Formula  Space group  System  Theory  Remark  Result
Ga3In3P2As4  P3m1  +2.4% biaxial strain in the (11-20) plane, other dimensions held  PET-OMAD-S (machine-learned potential)  -  E(ε) − E(0) 12.46 meV/atom; mean biaxial stress (tension positive) 3.206 GPa
β-lithium nitride  P63/mmc  +3% shear strain between [11-20] and [1-100]  CHGNet 0.3.0+D3(BJ) (machine-learned potential)  -  E(ε) − E(0) 0.750 meV/atom; shear stress 0.963 GPa
Ag3CuBa2O4  C2/m  +2.4% biaxial strain in the (001) plane, other dimensions held  CHGNet 0.3.0 (machine-learned potential)  -  E(ε) − E(0) 6.972 meV/atom; mean biaxial stress (tension positive) 2.111 GPa
Ga4As3Bi  P-43m  +1.5% shear strain between [001] and [110]  MACE-MPA-0 (machine-learned potential)  -  E(ε) − E(0) 0.592 meV/atom; shear stress 0.487 GPa
ordered InZrSe1.5S1.5  Pm  +2% biaxial strain in the (001) plane  DFT-HSE06  doubtful  E(ε) − E(0) 5.039 meV/atom
AlMn3Ta2  Cmmm  -2.4% biaxial strain in the (001) plane  DFT-PBEsol  doubtful  E(ε) − E(0) 20.59 meV/atom
MnGdSi  P4/nmm  -1% biaxial strain in the (100) plane  PET-OMat-S (machine-learned potential)  -  E(ε) − E(0) 1.173 meV/atom; mean biaxial stress (tension positive) -1.056 GPa
SnGa2Te  I-42d  +3% uniaxial strain along [100]  DFT-PBEsol  -  E(ε) − E(0) 3.450 meV/atom; uniaxial stress (tension positive) 1.327 GPa
Fe4EuCaSi4  Cmmm  -3% biaxial strain in the (010) plane  DFT-PBEsol  doubtful  E(ε) − E(0) 13.37 meV/atom
ordered SnS0.25Se0.75  C2/m  -2.4% uniaxial strain along [001], other dimensions held  optB86b-vdW  -  E(ε) − E(0) 4.702 meV/atom; uniaxial stress (tension positive) -2.385 GPa
AlAgGeO4  I-4  -1.2% biaxial strain in the (001) plane  CHGNet 0.3.0 (machine-learned potential)  -  E(ε) − E(0) 0.744 meV/atom; mean biaxial stress (tension positive) -0.700 GPa
strontium orthostannate  P21/c  +1.6% uniaxial strain along [010]  DFT-r2SCAN  -  E(ε) − E(0) 1.556 meV/atom; uniaxial stress (tension positive) 2.001 GPa
ordered Mo0.5W0.5O3  P4mm  -1% biaxial strain in the (001) plane  DFT-PBEsol  -  E(ε) − E(0) 3.908 meV/atom; mean biaxial stress (tension positive) -4.211 GPa
BiPbAu  P3m1  +2% biaxial strain in the (0001) plane  PET-OMat-S (machine-learned potential)  -  E(ε) − E(0) 1.345 meV/atom; mean biaxial stress (tension positive) 0.165 GPa
Co2USi2  Fmmm  +2% biaxial strain in the (001) plane  DFT-r2SCAN  doubtful  E(ε) − E(0) 10.34 meV/atom; mean biaxial stress (tension positive) 5.414 GPa
FeCo8  I4/mmm  -1% uniaxial strain along [100]  EAM (force field)  -  E(ε) − E(0) 0.320 meV/atom; uniaxial stress (tension positive) -1.646 GPa
Co2LaB2  I4/mmm  -1.5% uniaxial strain along [001]  PET-MAD-S 1.6 (machine-learned potential)  -  E(ε) − E(0) 1.730 meV/atom; uniaxial stress (tension positive) -2.726 GPa
C2H2N4O12  P21/c  +1.2% biaxial strain in the (010) plane  PET-OMat-S+D3(BJ) (machine-learned potential)  -  E(ε) − E(0) 0.174 meV/atom; mean biaxial stress (tension positive) 0.179 GPa
rhombohedral NiLaO3  -  +1.2% uniaxial strain along [1-100]  SevenNet-0 (machine-learned potential)  -  E(ε) − E(0) 0.505 meV/atom; uniaxial stress (tension positive) 1.353 GPa
CoWZrSi2  I-4m2  +1.5% biaxial strain in the (001) plane  MACE-MPA-0 (machine-learned potential)  -  E(ε) − E(0) 3.925 meV/atom; mean biaxial stress (tension positive) 2.668 GPa
Sn2PbSe3  Immm  +2.25% biaxial strain in the (001) plane, other dimensions held  optPBE-vdW  -  E(ε) − E(0) 8.926 meV/atom; mean biaxial stress (tension positive) 2.153 GPa
CoNi4  R-3m  -1.2% uniaxial strain along [0001]  EAM (force field)  -  E(ε) − E(0) 1.563 meV/atom; uniaxial stress (tension positive) -3.697 GPa
Ni12AlSi3  P4/mmm  +1.5% uniaxial strain along [001]  PET-OMat-S (machine-learned potential)  -  E(ε) − E(0) 1.451 meV/atom; uniaxial stress (tension positive) 2.906 GPa
TcCuF6  R-3  -1.5% biaxial strain in the (0001) plane  SevenNet-0 (machine-learned potential)  -  E(ε) − E(0) 0.358 meV/atom; mean biaxial stress (tension positive) -0.230 GPa
Cu2BaO2  I41/amd  +1.5% biaxial strain in the (110) plane  DFT-r2SCAN  -  E(ε) − E(0) 2.279 meV/atom; mean biaxial stress (tension positive) 1.528 GPa
L12-ordered CuAu3  -  -1% biaxial strain in the (110) plane  DFT-r2SCAN  -  E(ε) − E(0) 1.663 meV/atom; mean biaxial stress (tension positive) -1.555 GPa
LuSiO  R-3m  +3.38% shear strain between [11-20] and [1-100]  WC  -  E(ε) − E(0) 3.731 meV/atom; shear stress 2.213 GPa
Al3Ga4N3As4  Imm2  +1% biaxial strain in the (010) plane  DFT-r2SCAN  -  E(ε) − E(0) 2.224 meV/atom; mean biaxial stress (tension positive) 2.098 GPa
Al2Ru  I4/mmm  -2% uniaxial strain along [110]  DFT-PBEsol  -  E(ε) − E(0) 5.393 meV/atom; uniaxial stress (tension positive) -6.292 GPa
Fe6PtPd  Fm-3m  +0.5% uniaxial strain along [001]  MACE-MPA-0 (machine-learned potential)  -  E(ε) − E(0) 0.036 meV/atom; uniaxial stress (tension positive) 0.202 GPa
ScYN2  C2/m  -1.5% uniaxial strain along [010]  DFT-r2SCAN  -  E(ε) − E(0) 3.276 meV/atom; uniaxial stress (tension positive) -5.180 GPa
ordered Al0.5Ga0.5  R-3m  -1% biaxial strain in the (0001) plane  MACE-MPA-0 (machine-learned potential)  -  E(ε) − E(0) 0.976 meV/atom; mean biaxial stress (tension positive) -0.947 GPa